Simulation summary

At the DFT (PBE) level, hexagonal CrPtAs (space group P6̄2m) shows a formation enthalpy of -0.12 eV/atom. At the r2SCAN meta-GGA level, orthorhombic CGeSi (space group Imma) (remark: doubtful: it includes the strain energy of another functional's geometry) shows a formation enthalpy of 0.71 eV/atom. According to r2SCAN meta-GGA, NaBiTi2O6 (space group C2/m) has a formation enthalpy of -2.62 eV/atom. According to DFT (PBE), orthorhombic Ca₃CdF₈ (space group Cmmm) has a formation enthalpy of -3.47 eV/atom. At the DFT (PBE) level, hexagonal Cs₃IBr₂ (space group P6̄m2) shows a formation enthalpy of -1.79 eV/atom. At the DFT (PBEsol) level, orthorhombic Fe₄Co₅Pt (space group Cmmm) shows a formation enthalpy of 0.07 eV/atom. At the r2SCAN+rVV10 level, monoclinic ordered GeS₀.₂₅Se₀.₇₅ (space group Pm) shows a formation enthalpy of -0.23 eV/atom. At the SevenNet-0+D3(BJ) (machine-learned potential) level, monoclinic InScO₃ (space group C2/m) shows a formation enthalpy of -2.60 eV/atom. According to PBE+U, Ba2CoB6O12 (space group R-3) has a formation enthalpy of -2.88 eV/atom. According to DFT (PBE), TaSiC2 (space group P3m1) has a formation enthalpy of -0.06 eV/atom. According to r2SCAN+rVV10, trigonal Ti₂Ta (space group P3m1) (remark: doubtful: this method may have relaxed the cell to another structure than the given one) has a formation enthalpy of 0.08 eV/atom. According to DFT-LDA, orthorhombic ordered Al₀.₅Ga₀.₅N (space group Pmma) (remark: doubtful: it includes the strain energy of another functional's geometry) has a formation enthalpy of -0.89 eV/atom. According to DFT (PBE), orthorhombic Ca₃HfZr₂O₉ (space group Cmmm) has a formation enthalpy of -3.21 eV/atom. At the DFT (PBE) level, cubic barium metastannate (space group Pm3̄m) (relaxed from Pm-3m) (remark: doubtful: it includes the strain energy of another functional's geometry) shows a formation enthalpy of -2.11 eV/atom. At the DFT-LDA level, rhombohedral MoCo (space group R3̄m) (remark: not the ground state; doubtful: it includes the strain energy of another functional's geometry) shows a formation enthalpy of 0.27 eV/atom. At the MACE-MPA-0 (machine-learned potential) level, orthorhombic Mg₃B₂Se₆ (space group Pnnm) shows a formation enthalpy of -0.70 eV/atom. According to PET-OMat-S (machine-learned potential), orthorhombic Fe₉PtPd₂ (space group Cmmm) has a formation enthalpy of 0.02 eV/atom. At the DFT-LDA level, InSbSe2Te (space group R3m) shows a formation enthalpy of -0.28 eV/atom. According to revPBE, monoclinic Ir₂Au₂Ga₃Sn₃ (space group Pm) (remark: doubtful: it includes the strain energy of another functional's geometry) has a formation enthalpy of -0.13 eV/atom. At the MACE-MPA-0 (machine-learned potential) level, orthorhombic ordered TiSi₀.₅Ge₀.₅ (space group Pmmm) shows a formation enthalpy of -0.49 eV/atom. According to DFT (PBEsol), tetragonal BaPbSn₂O₆ (space group P4/mmm) has a formation enthalpy of -1.90 eV/atom. According to DFT (PBE), orthorhombic CaMgCo₂Al₈ (space group Cmmm) has a formation enthalpy of -0.31 eV/atom. At the DFT (PBE) level, TiMoCo2Al4 (space group Pmm2) shows a formation enthalpy of -0.20 eV/atom. According to PET-OMAD-S (machine-learned potential), zinc-blende niobium(III) nitride has a formation enthalpy of -0.86 eV/atom. Experimentally, NbN (phase not stated) has a formation enthalpy of -59 kcal/mol (298 K). According to PET-OMAD-S (machine-learned potential), rhombohedral Ti₃Ta₂Nb₂N₇ (space group R3m) has a formation enthalpy of -1.50 eV/atom. At the DFT (PBE) level, cubic LuYOsMg (space group F4̄3m) shows a formation enthalpy of -0.12 eV/atom. At the PBE+D3(BJ) level, trigonal AuAsPF (space group P3m1) shows a formation enthalpy of -0.12 eV/atom. At the DFT (PBEsol) level, trigonal CaZn₃S₃Se (space group P3m1) shows a formation enthalpy of -0.99 eV/atom. At the PBE+U level, rhombohedral Cu₅CrF₈ (space group R3̄m) shows a formation enthalpy of -1.67 eV/atom. According to DFT-LDA, trigonal Ge₂SbAlTe₅ (space group P3m1) has a formation enthalpy of -0.17 eV/atom. According to r2SCAN+D3(BJ), monoclinic GeSSe (space group C2/m) has a formation enthalpy of -0.25 eV/atom. At the r2SCAN+D3(BJ) level, HgSn2ZnO4 (space group P4/nmm) shows a formation enthalpy of -1.02 eV/atom.